Computed values

Crystal & Case & Method & Remark & Result \\
\hline
gas-phase reaction MoO2Br2 + Si(NH2)3 → MoO2Br + SiBr(NH2)3 & second reactant: a molecular model of a K centre, which is a threefold Si with an unpaired electron; surface modeled: silicon nitride & r2SCAN-D4//ωB97X-D3(BJ) & not checked against measurements; the pair has a much lower bound form, so the molecule may stay on the site instead & enthalpy of reaction at 298 K -48.3 kJ mol⁻¹ \\
In$_2$O$_3$ in the amorphous state & O atom (bonded to 4 In; 3.00 Å from the defect) at interstitial H (charge +1; as a hydroxyl; nearest metals In at 2.4 Å, In at 2.4 Å, In at 2.8 Å, In at 2.9 Å and In at 3.3 Å) & r2SCAN meta-GGA & not checked against measurements; a learned potential made the glass; without the cell's charged background, about 0.2 eV higher per unit of positive charge; with the core hole its sign may differ & ΔE$_B$(O 1s, initial state) with respect to the pristine-film O average 0.03 eV; initial-state O 1s core-level shift (CLS) from the same atom's binding energy in the pristine structure -0.04 eV \\
the reaction O2* → 2 O* on W(110) & - & rev-vdW-DF2 & it probably has a faster way to split; the saddle is mainly another motion than the bond's breaking & r‡(O–O), breaking bond 1.30 Å; modulus of the imaginary harmonic frequency of the transition structure on a rigid slab 118 cm⁻¹; net atomic Bader charges summed over the adsorbate in the transition state -0.75 e; E$_{ZPE}$(TS) − E$_{ZPE}$(IS) -0.02 eV \\
gas-phase reaction Ir(MeCp)(CO)2 + NH3 → Ir(NH2)(CO)2 + MeCpH & - & PBE0-D3(BJ) & not checked against measurements; the saddle lies below the separated products; the barrier from the reactants' complex may be much higher & single-step enthalpy barrier at 298 K from separated reactants 104.4 kJ mol⁻¹; ΔS‡ (298 K, 1 bar), one step, relative to separated reactants -157 J/(mol K) \\